Simulation summary

Compound  Space group  System  Theory  Remark  Result
AuPt3Sb8  R-3, no. 148  (0001) slab, 11.3 Å film  HSE06  -  electron work function 4.38 eV
CaIr2Nb2  I4/mmm, no. 139  neutral point defect v_Nb, 25-atom cell  r2SCAN+D3(BJ)-ATM+SOC  -  density of states within about 0.4 eV of the Fermi energy 0.530 states/eV per atom
In2AlSb3  Imm2  (010) surface, 20.3 Å film  r²SCAN  -  IP 4.79 eV
Cd2HgS3  Cmc21, no. 36  -  r²SCAN  -  bulk modulus 60 GPa
Sc6SiS5  C2/m  -  r²SCAN  -  density of states within about 0.4 eV of the Fermi energy 0.427 states/eV per atom
AlCo2Ni  R3m, no. 160  -  PBEsol  -  magnetic moment per atom 0.74 μB/atom
AlBaInPd2  P4/nmm, no. 129  -  PET-OMAD-S (machine-learned potential)  -  bulk modulus 73 GPa
AsPtSb  P21/c, no. 14  (110) slab, 8.8 Å film  PET-OMAD-S (machine-learned potential)  -  specific surface energy 1.21 J m-2
NpOSe  P4/nmm, no. 129  point defect S_Se, 1 in 8  PBEsol  doubtful  density of states within about 0.4 eV of the Fermi energy 1.684 states/eV per atom; spin polarization near the Fermi level 98.56 %
Ba3Cu4Sb4  C2/m, no. 12  -  r²SCAN  -  density of states within about 0.4 eV of the Fermi energy 0.212 states/eV per atom
Bi3Sr2  C2/m, no. 12  point defect Ag_Bi (9-fold site), 1 in 15  PBEsol  -  density of states within about 0.4 eV of the Fermi energy 0.302 states/eV per atom
Gd2O4Zn  C2/m, no. 12  neutral point defect v_Zn, 28-atom cell  SOGGA  -  total magnetic moment per cell 54 μ_B; maximum site-projected spin moment 6.762 μ_B
Ti2Nb2CN3  P4/mmm  neutral Nb-on-Ti antisite (next to 6 N), 32-atom cell  r2SCAN+D3(BJ)-ATM  -  density of states within about 0.4 eV of the Fermi energy 0.424 states/eV per atom
GePdTi  P63mc, no. 186  (11-20) slab, 4.2 Å film  r²SCAN  -  electron work function 4.50 eV
Cs2Li2SSe  P-1, no. 2  -  r²SCAN  -  directionally averaged hole effective mass (harmonic mean) 1.442 mₑ; energy of mixing ΔE_mix (reference states: CsLiSe and CsLiS, both in space group Cmcm) 1.674 meV atom⁻¹
AuCu4Sn3  Pmm2, no. 25  -  vdW-DF-cx  -  density of states within about 0.4 eV of the Fermi energy 0.399 states/eV per atom
CuRh3Ti2  P-3m1, no. 164  (10-10) slab, 7.4 Å film  r²SCAN  -  specific surface energy 2.42 J m-2
Ta4W  -  slab cut parallel to the (100) plane, about 7 Å thick ({210} on the underlying cubic axes), with V for the outermost Ta  HISS  -  density of states within about 0.2 eV of the Fermi energy 0.764 states/eV per atom
CuSc4Zr  P4/mmm, no. 123  neutral point defect O_i, 24-atom cell  PBEsol  -  density of states within about 0.4 eV of the Fermi energy 1.233 states/eV per atom
Br2Cl4MoRb2  I4/mmm, no. 139  -  HISS  -  calculated band gap 2.23 eV
Mo6NbTaTi  Fmm2, no. 42  -  SevenNet-0 (machine-learned potential)  -  wavenumber of the lowest-lying optical phonon at the Brillouin zone centre (negative if imaginary) 73.46 cm⁻¹
CuPb2  Fm-3m, no. 225  -  SOGGA  doubtful  density of states within about 0.4 eV of the Fermi energy 0.576 states/eV per atom
Al2TeS  P4/mmm  -  r2SCAN-L  -  density of states within about 0.4 eV of the Fermi energy 0.344 states/eV per atom; energy of mixing ΔE_mix (reference states: AlTe and AlS, both in space group Fm-3m) 97.61 meV atom⁻¹
V4GaSiN2  P-6m2  In substituting for V (site 1 of 2), 1 in 16  optB88-vdW  -  density of states within about 0.4 eV of the Fermi energy 0.737 states/eV per atom